Simulation summary

hydroxylated m-HfO₂(1̄11) (2.3 terminal OH/nm², 2.3 bridging OH/nm²), reaction RuCp2 → Ru(C5H5)* + C5H5* (RuCp2 = bis(cyclopentadienyl)ruthenium), 1.31 nm² cell
functional: ωB97M-V//r2SCAN+rVV10
remark: not checked against measurements
ΔE_rxn (separated reactants → adsorbed products, surface annealed): 0.78 eV